Simulation summary

zincblende GaP [F-43m] was studied in DFT-PBEsol, where its distance between Ga and its 4 nearest P neighbours equals 2.37 Å and its k_stretch(Ga–P) for the 4 nearest P atoms equals 6.5 eV/Å².

Within DFT-HSE06, a gallium atom occupying an indium lattice site (GaIn) in ZB InP (uncharged) is found to have a distance between Ga and its 4 nearest P neighbours of 2.42 Å and a k_stretch(Ga–P) for the 4 nearest P atoms of 4.7 eV/Å².